(111) face of bare platinum, ordered monolayer of the carboxylic acid C7H6O2 (R-COOH → RCOO* + ½ H2, R = phenyl), areal density 5 nm⁻², 2-molecule supercell by rev-vdW-DF2 (remark: not checked against measurements) → energy of reaction per attached molecule starting from the unfunctionalised substrate and the gas (negative if downhill) -0.62 eV, area-normalized reaction energy with respect to the uncoated substrate and the vapor (negative values favorable) -3.1 eV/nm², φ (uncoated substrate) 5.96 eV
bare CoSi2(111), ending in a Si-Co-Si trilayer, ordered monolayer of the carboxylic acid C5H10O2 (R-COOH → RCOO* + ½ H2, R = butyl), 3.28 molecules per nm², 2 per cell by r²SCAN+rVV10 on rev-vdW-DF2 geometries (remark: not checked against measurements) → energy of reaction per attached molecule starting from the unfunctionalised substrate and the gas (negative if downhill) -1.51 eV, φ (uncoated substrate) 5.34 eV